{"formula": "monoclinic hafnium oxide", "sg": "P21/c", "case": "pair made of N substituting for O and a H interstitial defect, O site type: 4 × Hf at mean 2.20 Å, spin polarization 1 μB at q = -1 and 0 μB at q = -2, metastable minimum used for q = -1", "xc": "r²SCAN + one-dimensional multiphonon theory with HSE06 coupling", "remark": "one charge is never the lowest (negative U); the pair isn't bound at some charges; depends on where the coupling is taken; such values missed their lab check badly, and real capture can be far faster", "electron capture cross-section σn at room temperature via direct multiphonon emission, defect charge q = -1 before capture [cm²]": 1.7e-17}